Computed values

r2SCAN+rVV10 gives the rubidium indium telluride Rb2InTe2 in P21/c a pressure derivative of the average refractive index (dn/dP) of 44.43 10⁻³ per GPa, a maximum stress-optic coefficient of 47.3 per TPa, a maximum acousto-optic figure of merit M2 for longitudinal waves of 100.00 10⁻¹⁵ s³/kg and a max. Brillouin FOM (n⁷p²/ρv) of 830.3 10⁻⁹ m² s/kg.
r2SCAN+rVV10 gives a (101) slab of calcium lead titanium oxide Ca3PbTi4O12 in Pm a surface energy of 1.4 J/m².